According to r²SCAN+rVV10//rev-vdW-DF2, solid Mo(C5H5)(allyl)(CO)2 (molecular crystal, space group P21/c, 8 formula units per primitive cell, hypothetical packing copied from the Cr analogue, an ordered model of a disordered crystal) (remark: the same calculation in rev-vdW-DF2 missed its lab check on differences between like compounds) has a sublimation enthalpy at 298 K of 93.4 kJ/mol.
According to r²SCAN+rVV10//rev-vdW-DF2, solid Tm(C2H12B2N)3(thf) (C2H12B2N has SMILES [BH3-][N+]([BH3-])(C)C) (molecular crystal, space group P21/c, 4 formula units per primitive cell) (remark: the same calculation in rev-vdW-DF2 missed its lab check on differences between like compounds) has a sublimation enthalpy at 298 K of 150.5 kJ/mol.